LaNi4Sn2 in No. 140, element: Sn
functional: PET-MAD, harmonic, on a structure that the potential relaxed and DFT didn't
MLIP-predicted lowest ω_opt(Γ) (< 0 if imaginary): 56 cm^-1
maximum phonon frequency at Γ from a machine-learned interatomic potential (no NAC): 246 cm^-1
minimum phonon frequency over cell-doubling q-points with a machine-learned interatomic potential (negative values denote imaginary frequencies): -33 cm^-1
imaginary soft-mode frequency from an ML potential (most negative value, 0 if none): -33 cm^-1
maximum phonon frequency (machine-learning potential): 248 cm^-1

H6InO6P3 in No. 148
functional: r²SCAN
mass per unit volume: 2.81 g/cm^3
E_hull (compound itself excluded from the hull): 26 meV/atom
cohesion energy: 3.96 eV/atom

double perovskite La2MgO6Zr
functional: r²SCAN
enthalpy of formation: -3.60 eV/atom

AlCTi2 MAX phase in No. 194
functional: r2SCAN+rVV10
mass per unit volume: 4.06 g/cm^3
E_hull (compound itself excluded from the hull): -11 meV/atom
cohesion energy: 6.12 eV/atom
DOS at EF: 0.31 per eV per atom
measured: density 4.1 g/cm³ (211 MAX phase)

argyrodite BrLi6O5P
functional: HSE
theoretical lowest direct bandgap: 7.06 eV

wurtzite-stannite CdCu2S4Si
functional: a calculation of effective masses (r2SCAN on HSE06's structure, without spin-orbit coupling)
mh* along the lightest direction: 0.61 m0
hole effective mass in the heaviest direction: 2.96 m0
energy separation between the highest and second-highest valence bands at the VBM k-point: 0.11 eV
minimum interband spacing to the next-higher band over near-edge electron states: 0.64 eV
closest approach in energy of the top valence band to the next lower band around the VBM: 0.07 eV
energy separation between the CBM and the opposite-spin conduction band edge: 0.00 eV

AsPPd in No. 5
functional: r2SCAN+rVV10
enthalpy of formation: -0.40 eV/atom

BeCaNNi in No. 129
functional: GGA-PBE
net magnetic moment μ: 0.00 μB/atom